DFT results

Formula & Symmetry & Method & Result \\
\hline
orthorhombic Cr3Ir5 & Amm2, #38 & DFT (r2SCAN) & nearest neighbours (Cr–Ir) 2.65 Å \\
cubic Sr2NiTaO6 & Fm-3m, #225 & r2SCAN+U & nearest neighbours (Ni–O) 1.96 Å; nearest neighbours (Ta–O) 1.97 Å; nearest neighbours (Sr–O) 2.78 Å \\